Q: What does transition-state theory on HSE06-D3(BJ)//r²SCAN+rVV10 give for the reaction [C4H9O3P]H* + RuCp2 → [C4H9O3P]Ru(C5H5)* + CpH (RuCp2 = bis(cyclopentadienyl)ruthenium) at a full inhibitor layer of butylphosphonic acid (bound by BuPO3H2 + OH* → PC4H10O3* + H2O; 0.7 per nm²) on methylated amorphous SiO2 (a model of SiOCH), with 2.8 Si-CH3 and 1.4 OH per nm² (1.45 nm² cell, gas at 10 Pa) (remark: not checked against measurements; one patch of a glass that a learned potential made; the slab may have a lower form; with estimated vibrations)?
A: The lg(r$_{net}$ / s⁻¹) per site, competing pathways excluded, T = 150 °C is -18.7, the lg(r$_{net}$ / s⁻¹) per site, competing pathways excluded, T = 250 °C is -15.2 and the lg(r$_{net}$ / s⁻¹) per site, competing pathways excluded, T = 350 °C is -12.8.